First-principles data

[r²SCAN+rVV10] BaZrO3 (perovskite, 8 f.u.) with W-for-Zr substitution (×1) and Ba vacancy (×1), lowest arrangement found, stress-free, space group R3m, pseudocubic axes a ≤ b ≤ c (remark: not checked against measurements): unit cell parameter a = 4.161 angstrom, lattice parameter b = 4.161 angstrom, lattice constant c = 4.161 angstrom, volume per f.u. = 72.03 Å3, average cation–anion–cation bond angle between linked octahedra = 173.9 °, maximum deviation of the cell angles from 90° = 0.1 °
[DFT-LDA] rock salt ZnO with Li on 8.33% of the cation sites and B on 8.33% of the cation sites, stress-free, one quasi-random Zn40Li4B4O48 cell (remark: not checked against measurements): a lattice parameter = 4.209 angstrom
[r²SCAN+rVV10] layered hexagonal phase of AlN containing magnesium at 37.5% and molybdenum at 12.5% of the cation sites, constrained to stay flat, stress-free, one quasi-random Al24Mg18Mo6N48 cell (remark: not checked against measurements): a lattice parameter = 3.408 angstrom, c = 4.289 angstrom
[r²SCAN+rVV10] rock salt-type ZnO:Na,Al (25% Na, 25% Al, relative to all cations), stress-free, one quasi-random Zn24Na12Al12O48 cell (remark: not checked against measurements): a lattice parameter = 4.246 angstrom
[DFT-LDA] layered hexagonal phase of AlN containing calcium at 16.7% and titanium at 16.7% of the cation sites, constrained to stay flat, clamped to the wurtzite phase's (0001) plane at -3% biaxial strain, one quasi-random Al32Ca8Ti8N48 cell (remark: not checked against measurements): a lattice parameter = 3.132 angstrom, c = 4.567 angstrom
[DFT-LDA] zinc blende GaN co-doped with 12.5% Zn and 12.5% Ge on the cation sites, stress-free, one quasi-random Ga36Zn6Ge6N48 cell (remark: not checked against measurements): a lattice parameter = 4.459 angstrom
[DFT-LDA] perovskite SrZrO3 with 1 W for Zr and 1 Sr vacancy in 8 formula units, lowest arrangement found, stress-free, space group P1, pseudocubic axes a ≤ b ≤ c (remark: not checked against measurements): unit cell parameter a = 4.022 angstrom, lattice parameter b = 4.028 angstrom, lattice constant c = 4.050 angstrom, volume per f.u. = 65.61 Å3, average cation–anion–cation bond angle between linked octahedra = 157.4 °, maximum deviation of the cell angles from 90° = 0.3 °
[DFT-LDA] zinc blende Al0.75Sc0.25N with C on 2.08% of the anion sites and O on 2.08% of the anion sites, stress-free, one quasi-random Al36Sc12CN46O cell (remark: not checked against measurements): a lattice parameter = 4.461 angstrom
[r²SCAN+rVV10] oxygen-substituted layered hexagonal AlN, held flat, with O on 6.25% of anion sites and charge-compensating vacancies on 2.08% of cation sites, clamped to the wurtzite phase's (0001) plane at +1% biaxial strain, Al47N45O3 cell (remark: not checked against measurements): a lattice parameter = 3.135 angstrom, c = 4.327 angstrom
[DFT-LDA] rock salt-type AlN:Zn,Sn (8.33% Zn, 8.33% Sn, relative to all cations), stress-free, one quasi-random Al40Zn4Sn4N48 cell (remark: not checked against measurements): a lattice parameter = 4.092 angstrom
[r2SCAN meta-GGA] layered hexagonal phase of ZnO containing sodium at 8.33% and yttrium at 8.33% of the cation sites, constrained to stay flat, stress-free, one quasi-random Zn40Na4Y4O48 cell (remark: not checked against measurements): a lattice parameter = 3.485 angstrom, c = 4.545 angstrom
[DFT-LDA] Mn-substituted ZnO in the layered hexagonal phase, kept flat, with Mn at 33.3% cation-site occupancy, stress-free, one quasi-random Zn32Mn16O48 cell (remark: not checked against measurements): a lattice parameter = 3.435 angstrom, c = 4.387 angstrom
[r²SCAN+rVV10] rutile-type TiO2–SnO2 superlattice with (100) interfaces, 7 and 1 cation planes in turn, stress-free, space group P2/m, the ideal rutile cell's axes (remark: not checked against measurements; the rutile cell can't hold a distortion that may lower it): unit cell parameter a = 4.610 angstrom, lattice parameter b = 4.603 angstrom, lattice constant c = 2.981 angstrom, volume per f.u. = 31.63 Å3
[DFT-LDA] perovskite BaTiO3 with 4 Nd for Ba and 4 Al for Ti in 8 formula units, one quasi-random cell, stress-free, space group Cc, pseudocubic axes a ≤ b ≤ c (remark: not checked against measurements): unit cell parameter a = 3.831 angstrom, lattice parameter b = 3.831 angstrom, lattice constant c = 3.839 angstrom, volume per f.u. = 56.35 Å3, average cation–anion–cation bond angle between linked octahedra = 169.8 °, maximum deviation of the cell angles from 90° = 0.2 °
[DFT (PBEsol)] As-doped layered hexagonal GaN, held flat, with As on 4.17% of anion sites, stress-free, Ga48N46As2 cell (remark: not checked against measurements): a lattice parameter = 3.330 angstrom, c = 4.862 angstrom
[r2SCAN meta-GGA] Mn-substituted ZnO in the zinc blende structure, with a Mn cation site fraction of 4.17%, stress-free, one quasi-random Zn46Mn2O48 cell (remark: not checked against measurements): a lattice parameter = 4.560 angstrom
[r²SCAN+rVV10] NaCl-type CaO with 8 Be substituted for Ca per 16 formula units, one quasi-random cell, stress-free, space group P1, pseudocubic axes a ≤ b ≤ c (remark: not checked against measurements; the rock-salt cell is probably only metastable; the rock-salt cell is partly reconstructed): unit cell parameter a = 4.447 angstrom, lattice parameter b = 4.512 angstrom, lattice constant c = 4.703 angstrom, volume per f.u. = 23.56 Å3, maximum deviation of the cell angles from 90° = 2.8 °
[r²SCAN+rVV10] wurtzite Zn0.67Mg0.33O with Na on 8.33% of the cation sites and compensating vacancies on 4.17% of the O sites, stress-free, one quasi-random Zn28Mg16Na4O46 cell (remark: not checked against measurements): a lattice parameter = 3.271 angstrom, c = 5.176 angstrom
[DFT (PBEsol)] polar orthorhombic (Pca21) Hf0.5Zr0.5O2 with Sc on 12.5% of the cation sites and W on 6.25% of the cation sites, stress-free, one quasi-random Hf13Zr13Sc4W2O64 cell (remark: not checked against measurements): a lattice parameter = 5.239 angstrom, lattice constant b = 5.017 angstrom, c = 5.045 angstrom
[r²SCAN+rVV10] layered hexagonal phase of AlN containing calcium at 16.7% and silicon at 16.7% of the cation sites, constrained to stay flat, clamped to the wurtzite phase's (0001) plane at 0% biaxial strain, one quasi-random Al32Ca8Si8N48 cell (remark: not checked against measurements): a lattice parameter = 3.181 angstrom, c = 4.721 angstrom
[r²SCAN+rVV10] layered hexagonal (held flat) ZnS with Mg on 41.7% of the cation sites, stress-free, one quasi-random Zn28Mg20S48 cell (remark: not checked against measurements): a lattice parameter = 4.087 angstrom, c = 5.523 angstrom
[r2SCAN meta-GGA] layered hexagonal (held flat) GaN with Ca on 4.17% of the cation sites and Sn on 4.17% of the cation sites, stress-free, one quasi-random Ga44Ca2Sn2N48 cell (remark: not checked against measurements): a lattice parameter = 3.347 angstrom, c = 4.744 angstrom
[r2SCAN meta-GGA] polar orthorhombic (Pca21) Hf0.75Zr0.25O2 with Gd on 6.25% of the cation sites and compensating vacancies on 1.56% of the O sites, stress-free, one quasi-random Hf23Zr7Gd2O63 cell (remark: not checked against measurements): a lattice parameter = 5.275 angstrom, lattice constant b = 5.059 angstrom, c = 5.100 angstrom
[DFT (PBEsol)] layered hexagonal phase of AlN containing gallium at 12.5% and lutetium at 12.5% of the cation sites, constrained to stay flat, stress-free, one quasi-random Al36Ga6Lu6N48 cell (remark: not checked against measurements): a lattice parameter = 3.383 angstrom, c = 4.289 angstrom
[r2SCAN meta-GGA] layered hexagonal Al0.75Sc0.25N (layers constrained to be planar) co-doped with 2.08% Ca on the cation sublattice and 2.08% O on the anion sublattice, stress-free, one quasi-random Al35Sc12CaN47O cell (remark: not checked against measurements): a lattice parameter = 3.410 angstrom, c = 4.274 angstrom
[RPBE] PtAl2 in Fm-3m, fluorite-type structure, under a constant hydrostatic pressure of 4 GPa: unit-cell parameter a = 5.917 angstrom; vs expt.: PtAl2 (CaF2 type, Fm-3m) at ambient pressure: a = 5.921 Å
[r²SCAN+rVV10] zinc blende GaN co-doped with 25% Mg and 25% Ge on the cation sites, stress-free, one quasi-random Ga24Mg12Ge12N48 cell (remark: not checked against measurements): a lattice parameter = 4.521 angstrom
[r²SCAN+rVV10] rutile TiO2 with 1 Zn for Ti and 2 Sb for Ti in 16 formula units, lowest arrangement found, stress-free, space group P1, the ideal rutile cell's axes a ≤ b (remark: not checked against measurements; the rutile cell can't hold a distortion that may lower it; its symmetry isn't settled): unit cell parameter a = 4.608 angstrom, lattice parameter b = 4.608 angstrom, lattice constant c = 2.978 angstrom, volume per f.u. = 31.61 Å3, maximum deviation of the cell angles from 90° = 0.2 °
[r²SCAN+rVV10] polar orthorhombic (Pca21) HfO2 with Y on 12.5% of the cation sites and compensating vacancies on 3.12% of the O sites, (111) film at -2% biaxial strain, one quasi-random Hf28Y4O62 cell (remark: not checked against measurements): a lattice parameter = 5.195 angstrom, lattice constant b = 5.032 angstrom, c = 5.093 angstrom
[r²SCAN+rVV10] Cd-substituted ZnO in the layered hexagonal phase, kept flat, with Cd at 25% cation-site occupancy, clamped to the wurtzite phase's (0001) plane at +3% biaxial strain, one quasi-random Zn36Cd12O48 cell (remark: not checked against measurements): a lattice parameter = 3.419 angstrom, c = 4.716 angstrom
[DFT-LDA] zinc blende GaN co-doped with 2.08% Li and 4.17% Hf on the cation sites, stress-free, one quasi-random Ga45Hf2LiN48 cell (remark: not checked against measurements): a lattice parameter = 4.476 angstrom
[r2SCAN meta-GGA] layered hexagonal (held flat) Al0.75Sc0.25N with Mg on 2.08% of the cation sites and Hf on 2.08% of the cation sites, stress-free, one quasi-random Al34Sc12HfMgN48 cell (remark: not checked against measurements): a lattice parameter = 3.411 angstrom, c = 4.280 angstrom